First-principles data

Q: What does GGA-PBEsol give for orthorhombic ordered Sn0.25Si0.75O2 (No. 65) (ε_[100] = +2.4%, uniaxial)?
A: The static dielectric constant is 14.

Q: What does r²SCAN give for SnSi3C4 (P-43m) (+0.8% uniaxial strain along [111])?
A: The static dielectric constant is 11.

Task: estimate the GGA-PBEsol result for antifluorite K2Se (No. 225) ((001) biaxial strain, ε = -1.5%).
Answer: static dielectric constant 6

Task: estimate the GGA-PBEsol result for wurtzite CdTe (No. 186) (remark: doubtful).
Answer: static dielectric constant 11
In the lab, CdTe (phase not stated) shows a static permittivity of 10.6 (297 K, component 11, from infrared measurement).